DFT results

MgGa2GeN4 [I-42m, No. 121], (1 0 1) facet, half a plane of Mg termination above N, from the bulk band edges by DFT-HSE06 => electron affinity 2.61 eV
Ba3S4I2 [C2/c, No. 15], (1 1 -1) facet, I termination above Ba, from the bulk band edges by DFT-HSE06 => electron affinity 2.18 eV
high-temperature GeSe2, (0 1 2) facet, Se (out of GeSe) termination above Ge, 2 Se (out of GeSe3), 2 Se, Se, 2 Ge, GeSe (out of GeSe3), Se, GeSe2, Ge (out of GeSe) and Se, from the bulk band edges by r2SCAN+rVV10 => electron affinity 4.08 eV
Cu2Ga2Te3Se [C2], (11-1) surface, ending in GaTe over CuTe, from the bulk band edges by DFT-HSE06 => electron affinity 3.94 eV
Cu2V2O7 [P-1, No. 2], (0 1 0) facet, O termination above O and Cu2O, from the bulk band edges by DFT-HSE06 => electron affinity 4.78 eV
SnWO4 [Pnna, No. 52], (1 1 0) facet, O termination above O, O, W and O, from the bulk band edges by DFT-r2SCAN => electron affinity 4.40 eV
WMo3Se4S4 [P3m1, No. 156], (0001) facet, S termination above Mo, S and Se, from the bulk band edges by r2SCAN+rVV10 => electron affinity 4.75 eV
NaMn2H2Si3BO11 [P-1], (010) surface, ending in O over 2 O, from the bulk band edges by DFT-HSE06 => electron affinity 1.60 eV
Ag2GaBSe4 [I-4], (102) surface, ending in Se over Ag2GaBSe, from the bulk band edges by DFT-r2SCAN => electron affinity 4.31 eV
LaTaO4 [C2/c, No. 15], (0 1 0) facet, 2 O termination above La, from the bulk band edges by DFT-r2SCAN => electron affinity 2.53 eV
NaCrSi2O6 [C2/c, No. 15], (1 1 0) facet, O termination above CrO, from the bulk band edges by DFT-HSE06 => electron affinity 2.74 eV
SrPO3F [P2_1/c, No. 14], (0 1 0) facet, O termination above O, from the bulk band edges by DFT-HSE06 => electron affinity 1.13 eV
Ga2TeSe2 [I41md], (101) surface, ending in half a plane of Ga over 3 Se, from the bulk band edges by DFT-HSE06 => electron affinity 3.00 eV
cubic RuSe2, (1 1 1) facet, 3 Se termination above Se, from the bulk band edges by DFT-r2SCAN => electron affinity 5.56 eV
Mg2Cd2Te3Se [C2, No. 5], (1 1 -1) facet, Mg termination above Te, from the bulk band edges by DFT-HSE06 => electron affinity 3.77 eV
9R-BaMnO3 [R-3m, No. 166], (10-11) facet, BaO termination above Ba, from the bulk band edges by DFT-HSE06 => electron affinity 1.15 eV
Ca2Fe7O11 [C2/m], (11-1) surface, ending in O over FeO, from the bulk band edges by DFT-r2SCAN => electron affinity 4.65 eV
K2AuSb [Cmcm, No. 63], (1 1 0) facet, half a plane of K termination above Sb, from the bulk band edges by DFT-HSE06 => electron affinity 1.28 eV
La4N2Se3 [C2/c], (110) surface, ending in Se over La, from the bulk band edges by DFT-HSE06 => electron affinity 2.97 eV
Ag3SbS4 [Pmn2_1, No. 31], (0 1 0) facet, 2 S termination above 2 Ag, from the bulk band edges by DFT-r2SCAN => electron affinity 5.26 eV
scheelite-type LuVO4 [I4_1/a, No. 88], (1 1 2) facet, O termination above 2 O, from the bulk band edges by DFT-HSE06 => electron affinity 4.30 eV
AgAuS4 [P2/c, No. 13], (1 0 2) facet, 2 S termination above AgAu, from the bulk band edges by DFT-r2SCAN => electron affinity 5.20 eV
AgInAl4Se8 [C2], (100) surface, ending in Se over AlSe and AgInAl2Se4, from the bulk band edges by DFT-HSE06 => electron affinity 4.70 eV
CeRu4P12 [Im-3, No. 204], (1 0 0) facet, 4 P termination above 4 Ru, from the bulk band edges by DFT-r2SCAN => electron affinity 4.75 eV
Cu2MoO4 [Fddd, No. 70], (1 1 1) facet, half a plane of Cu termination above CuO3, from the bulk band edges by DFT-HSE06 => electron affinity 3.46 eV
SrCaYRuO6 [Pc, No. 7], (0 1 1) facet, half a plane of Y termination above O, from the bulk band edges by DFT-r2SCAN => electron affinity 1.44 eV
trirutile ZnTa2O6, (1 1 0) facet, 2 O termination above O, from the bulk band edges by DFT-HSE06 => electron affinity 3.91 eV
YScN2 [R-3m], (10-17) surface, ending in half a plane of Sc over N, from the bulk band edges by DFT-r2SCAN => electron affinity 2.52 eV
Hf3GeO8 [P-43m, No. 215], (1 1 1) facet, O termination above 3 O, from the bulk band edges by DFT-HSE06 => electron affinity 1.97 eV
ZnGa2SiAs4 [I-42m, No. 121], (1 0 1) facet, half a plane of Zn termination above As, from the bulk band edges by DFT-HSE06 => electron affinity 3.41 eV
HfZrO4 [I41md], (103) surface, ending in 2 O over HfZr (out of Hf3Zr), 2 O, 2 O and 2 O, from the bulk band edges by DFT-r2SCAN => electron affinity 3.46 eV
CdZnS2 [Cm], (30-1) surface, ending in Cd2Zn2S3 over S, from the bulk band edges by DFT-HSE06 => electron affinity 4.18 eV